Calculated properties

* Au$_2$In$_3$Ag (space group P$\bar{4}$m2): HISS N(E) within ~0.2 eV of E$_F$ 0.306 states/eV per atom
* Sc$_2$RuCo (space group Fm$\bar{3}$m): TPSS N(E) within ~0.2 eV of E$_F$ 0.543 states/eV per atom, Fermi-surface average of v$_F$ 5.854 10⁵ m/s
* HfRuCoAl (space group F$\bar{4}$3m), on the lattice of HfRuIrAl: WC N(E) within ~0.2 eV of E$_F$ 0.124 states/eV per atom, largest local magnetic moment (spin contribution) 0.000 μB
* ordered Hf$_{0.5}$Ti$_{0.5}$N (space group Pmma): mBEEF N(E) within ~0.2 eV of E$_F$ 0.329 states/eV per atom
* TaAuNi$_2$ (space group I4/mmm): DFT-PBEsol N(E) within ~0.2 eV of E$_F$ 1.026 states/eV per atom, Fermi-surface average of v$_F$ 1.844 10⁵ m/s, modulus of rigidity (Hill average) 68.58 GPa, aggregate Young's modulus Y (VRH) 187.4 GPa, C$_{11}$ 309.1 GPa, C$_{12}$ 192.7 GPa
* PdLiIn$_2$ (space group Fm$\bar{3}$m): DFT (LDA) N(E) within ~0.2 eV of E$_F$ 0.249 states/eV per atom, Fermi-surface average of v$_F$ 10.72 10⁵ m/s
* VAu (space group P21/m): HSE12+SOC N(E) within ~0.2 eV of E$_F$ 0.406 states/eV per atom, Fermi-surface average of v$_F$ 5.129 10⁵ m/s
* V$_3$Ir$_5$ (space group Amm2): optB86b-vdW N(E) within ~0.2 eV of E$_F$ 0.819 states/eV per atom
* HfNbC$_2$ (space group R$\bar{3}$m), +2% biaxial strain in the (11-20) plane: DFT (LDA) (remark: doubtful: the average over energy may be far from the value at the Fermi level itself, and can even change the other way) N(E) within ~0.2 eV of E$_F$ 0.323 states/eV per atom
* corundum-type vanadium sesquioxide, -1.2% biaxial strain in the (10-10) plane: DFT (LDA) N(E) within ~0.2 eV of E$_F$ 0.745 states/eV per atom, spin polarisation of the electronic states near the Fermi level 51.81 %, largest local magnetic moment (spin contribution) 1.300 μB [measured: unstrained V2O3 (R-3c): ordered moment 1.2 μB (for V)]
* YTi$_2$Rh$_3$ (space group P4/mmm), on the lattice of YHf2Rh3: WC (remark: doubtful) N(E) within ~0.2 eV of E$_F$ 0.849 states/eV per atom
* Ta$_4$GaC$_2$P (space group P$\bar{6}$m2): LAK N(E) within ~0.2 eV of E$_F$ 0.313 states/eV per atom
* ordered HgSn$_{0.5}$Ge$_{0.5}$As$_2$ (space group I$\bar{4}$2m): DFT-HSE06 N(E) within ~0.2 eV of E$_F$ 0.037 states/eV per atom
* CSi$_3$ (space group P$\bar{6}$m2), +2.25% biaxial strain in the (0001) plane: GFN1-xTB (tight binding) N(E) within ~0.2 eV of E$_F$ 0.055 states/eV per atom, E$_{strained}$ − E$_{unstrained}$ 10.70 meV atom⁻¹, average in-plane stress (tensile positive) 4.689 GPa
* NbMn$_4$In (space group F$\bar{4}$3m): DFT-HSE06 N(E) within ~0.2 eV of E$_F$ 0.045 states/eV per atom, spin polarisation of the electronic states near the Fermi level 74.80 %, largest local magnetic moment (spin contribution) 4.149 μB
* Mg2HfGeSe6 (space group R3): vdW-DF-cx N(E) within ~0.2 eV of E$_F$ 0.159 states/eV per atom
* MnP-type WP (space group Pnma): DFT-PBEsol N(E) within ~0.2 eV of E$_F$ 0.403 states/eV per atom
* Ni$_5$As (space group Cmmm): DFT-HSE06 N(E) within ~0.2 eV of E$_F$ 0.280 states/eV per atom, spin polarisation of the electronic states near the Fermi level -10.82 %, largest local magnetic moment (spin contribution) 0.963 μB
* A15 V3Ge (space group Pm-3n), -0.5% uniaxial strain along [001]: HSE12s N(E) within ~0.2 eV of E$_F$ 0.816 states/eV per atom, E$_{strained}$ − E$_{unstrained}$ -1.395 meV atom⁻¹, uniaxial stress (tension positive) 0.783 GPa
* Ag$_3$Al$_5$ (space group P2/m): DFT-r2SCAN N(E) within ~0.2 eV of E$_F$ 0.288 states/eV per atom
* VNbMoP$_3$ (space group R3), +0.8% biaxial strain in the (0001) plane: r²SCAN+D3(BJ)-ATM N(E) within ~0.2 eV of E$_F$ 0.479 states/eV per atom, E$_{strained}$ − E$_{unstrained}$ 1.513 meV atom⁻¹, average in-plane stress (tensile positive) 2.255 GPa
* Pd$_3$In$_2$Ge (space group P6/mmm): DFT-PBEsol N(E) within ~0.2 eV of E$_F$ 0.536 states/eV per atom, modulus of rigidity (Hill average) 37.46 GPa, aggregate Young's modulus Y (VRH) 101.7 GPa, C$_{11}$ 174.9 GPa, C$_{12}$ 112.5 GPa, C$_{13}$ 76.25 GPa
* Ba2SrIn2 (space group P-3m1): vdW-DF3-opt2 N(E) within ~0.2 eV of E$_F$ 0.773 states/eV per atom
* Y$_3$O (space group P6$_3$22), on the lattice of Sc3O: DFT-r2SCAN N(E) within ~0.2 eV of E$_F$ 0.999 states/eV per atom